crystal	space group	system	functional	remark	result
the gas-phase ion-pair formation e⁻ + MoOCl(OiPr) → MoOCl⁻ + OiPr⁺ (rearranged) + e⁻	-	-	CCSD(T)//ωB97X-D3(BJ)	not checked against measurements; some of this molecule's thresholds have a large triples correction; a ground state's spin is unsure	thermochemical threshold energy at 0 K 8.45 eV
an O vacancy in amorphous In-Zn oxide (In:Zn = 1:3)	-	mean over samples	HISS	a learned potential made the glass; not checked against measurements; some of its traps are shallow in r2SCAN, and may ionise in a larger cell	transition level below conduction band (+2/0, between each charge's most stable site) -0.12 eV
an O vacancy near the interface of HfO2 on GaN(0001)	-	3.3 Å into the amorphous HfO2 from interface 1, the Ga face, (0001), of GaN against HfO2, at a site bonded to 4 Hf, Fermi level at the VBM of GaN, against O2 molecules	r²SCAN	one site in one model; not converged with the cell's size; not checked against measurements	formation energy (charge 0) 6.68 eV; formation energy (charge -2) 12.87 eV
bixbyite In2O3	Ia-3	Mo–N complex (Mo_In–N_O), C1-symmetric defect with net charge +2	r²SCAN	-	bond length N-Mo (at the defect) 1.754 Å; net spin moment 0 μB